HNMe2 adsorbed on Si(111), with one Cl on each top Si atom, non-dissociative adsorption, θ = 0.87 nm⁻² | HSE06-D3//r2SCAN+rVV10 (remark: not checked against measurements) | adsorption energy (negative if bound) -0.26 eV
RuCpEt(CO)2 adsorbed on Co(0001), with a full layer of H in fcc hollows, non-dissociative adsorption, θ = 1.19 nm⁻² | vdW-DF2 (remark: not checked against measurements) | adsorption energy (negative if bound) -0.59 eV
cyclo-CH$_2$CH$_2$CH$_2$CH$_2$CH$_2$CH$_2$CHCH adsorbed on Pt(111) | optB88-vdW//rev-vdW-DF2 (remark: the same calculation in rev-vdW-DF2 missed its lab check) | adsorption energy (negative if bound) -1.83 eV | formation energy (against CH4(g) and H2(g)) 4.99 eV
AlMe2Cl adsorbed on amorphous Si3N4 with 4.3 NH2 and 4.3 NH per nm², non-dissociative adsorption, θ = 0.86 nm⁻² | r2SCAN+rVV10 (remark: not checked against measurements; one small patch, and a learned potential made the glass; counts from the monomer, though the vapour can be largely dimers; the surface is metastable, as it has a lower form) | adsorption energy (negative if bound) -1.98 eV
F(ads) as an atomic adsorbate on Si-terminated NbSi$_2$(10$\bar{1}$2) | optB88-vdW//rev-vdW-DF2 (remark: the same calculation in rev-vdW-DF2 missed its lab check) | adsorption energy (negative if bound) -5.13 eV | formation energy (against HF(g) and H2(g)) -1.34 eV
NH$_2$–graphene adsorption complex (freestanding sheet), non-dissociative adsorption, θ = 0.77 nm⁻² | rev-vdW-DF2//r2SCAN+rVV10 (remark: not checked against measurements) | adsorption energy (negative if bound) -0.38 eV
Br(ads) on HfSi(210) (Si termination, cell axes b < c < a) | RPBE//rev-vdW-DF2 (remark: the same calculation in rev-vdW-DF2 missed its lab check) | adsorption energy (negative if bound) -3.09 eV | formation energy (against HBr(g) and H2(g)) -1.50 eV
BCl$_3$ adsorbed on hydroxylated α-cristobalite SiO$_2$(101) with 4.9 single Si–OH groups per nm², non-dissociative adsorption, θ = 0.61 nm⁻² | RPBE-D3//r2SCAN+rVV10 (remark: the same calculation in r2SCAN+rVV10 missed its lab check) | adsorption energy (negative if bound) -0.40 eV
ZrCl$_4$/a-HfO$_2$ (6.7 F nm⁻²), non-dissociative adsorption, θ = 0.84 nm⁻² | rev-vdW-DF2//r2SCAN+rVV10 (remark: not checked against measurements; one small patch, and a learned potential made the glass; the surface is metastable, as it has a lower form; a bond of the surface opens) | adsorption energy (negative if bound) -1.75 eV
GaMe3 adsorbed on bare hexagonal La2O3(0001), non-dissociative adsorption, θ = 0.83 nm⁻² | HSE06-D3//r2SCAN+rVV10 (remark: not checked against measurements) | adsorption energy (negative if bound) -2.07 eV
TiCl$_4$ on wurtzite ZnO(0001) hydroxylated with 5.6 bridging OH per square nanometre, non-dissociative adsorption, θ = 0.92 nm⁻² | RPA+rSE@PBEsol//r2SCAN+rVV10 (remark: not checked against measurements; the slab has an unscreened polarization field; a bond of the surface opens) | adsorption energy (negative if bound) -3.49 eV
SiCl$_2$* on Si-terminated C54-TiSi$_2$(111) precovered with 17.6 Si*/nm², surface cell area 1.36 nm² | RPBE//rev-vdW-DF2 (remark: the same calculation in rev-vdW-DF2 missed its lab check on clean surfaces; the surface itself rearranges; the layer rearranges into a lower form than its reference; the layer has a lower arrangement that the search missed; the search may have missed a lower arrangement of the layer) | adsorption energy (negative if bound) -2.29 eV | change in adsorption energy from the clean surface (positive if weaker) -1.02 eV
NO adsorption complex on OH-covered amorphous Al$_2$O$_3$, with 7.2 OH groups/nm², non-dissociative adsorption, θ = 0.90 nm⁻² | r2SCAN+rVV10 (remark: not checked against measurements; one small patch, and a learned potential made the glass; the surface is metastable, as it has a lower form) | adsorption energy (negative if bound) -0.40 eV
ZnEt2 adsorbed on bare Cu2O(111), non-dissociative adsorption, θ = 0.81 nm⁻² | HSE06-D3//r2SCAN+rVV10 (remark: not checked against measurements; at best metastable, as a reacted form is lower in r2SCAN+rVV10) | adsorption energy (negative if bound) -2.04 eV
Ti(OiPr)4 adsorbed on a free monolayer of MoS2, with one top S in 16 missing, non-dissociative adsorption, θ = 0.72 nm⁻² | ωB97M-V//r2SCAN+rVV10 (remark: not checked against measurements) | adsorption energy (negative if bound) -1.32 eV
HfCl$_4$/In$_{0.5}$Ga$_{0.5}$As(110) adsorption system with a bare substrate, non-dissociative adsorption, θ = 0.69 nm⁻² | r2SCAN+rVV10 (remark: this method missed its lab check; the alloy is an ordered stand-in) | adsorption energy (negative if bound) -1.25 eV
Ru(PhEt)(chd) adsorbed on Ru(0001) precovered with 7.5 O per nm², 1.59 nm² cell, PhEt: ethylbenzene, chd: 1,3-cyclohexadiene | r2SCAN+rVV10//rev-vdW-DF2 (remark: the same calculation in rev-vdW-DF2 missed its lab check on clean surfaces) | adsorption energy (negative if bound) -1.93 eV | change in adsorption energy from the clean surface (positive if weaker) 0.46 eV
AlCl₃ on unpassivated TiN(100), non-dissociative adsorption, θ = 0.86 nm⁻² | rev-vdW-DF2 (remark: the same calculation in r2SCAN+rVV10 missed its lab check; counts from the monomer, though the vapour can be largely dimers) | adsorption energy (negative if bound) -2.64 eV
MoO$_2$Cl$_2$ adsorbed on (112)-oriented, Si-terminated tetragonal MoSi$_2$ after prior adsorption of 8.1 Cl atoms/nm², surface cell area 1.24 nm² | r2SCAN+rVV10//rev-vdW-DF2 (remark: the same calculation in rev-vdW-DF2 missed its lab check on clean surfaces; the surface itself rearranges; the layer rearranges into a higher form than its reference, and a lower one may exist; it may split as it lands; the layer has a lower arrangement that the search missed; may include a further rebuilding of the surface) | adsorption energy (negative if bound) -1.40 eV
hexafluoroacetylacetone (enol) adsorbed on 4H-SiC(0001), with one OH on each top Si atom, non-dissociative adsorption, θ = 1.02 nm⁻² | HSE06-D3//r2SCAN+rVV10 (remark: not checked against measurements; an idealized termination) | adsorption energy (negative if bound) -0.53 eV
SiMe2(NMe2)2 adsorbed on bare Ta(110), non-dissociative adsorption, θ = 0.81 nm⁻² | rev-vdW-DF2 (remark: the same calculation in r2SCAN+rVV10 missed its lab check; at best metastable, as a reacted form is lower in r2SCAN+rVV10) | adsorption energy (negative if bound) -1.40 eV
CH3CH2CHCH2 adsorbed on Mo(110) | RPBE//rev-vdW-DF2 (remark: the same calculation in rev-vdW-DF2 missed its lab check) | adsorption energy (negative if bound) -0.64 eV | formation energy (against CH4(g) and H2(g)) 3.18 eV
NMe3 adsorbed on bare θ-TaN(0001), ending in Ta, non-dissociative adsorption, θ = 1.12 nm⁻² | r2SCAN+rVV10 (remark: this method missed its lab check; the surface is metastable, as it has a lower form) | adsorption energy (negative if bound) -1.38 eV
CoCp(CO)2 adsorbed on Co/Si-terminated CoSi(100) | rev-vdW-DF2 (remark: this method missed its lab check) | adsorption energy (negative if bound) -2.22 eV | formation energy (against Co(s), CH4(g), H2O(g) and H2(g)) 7.53 eV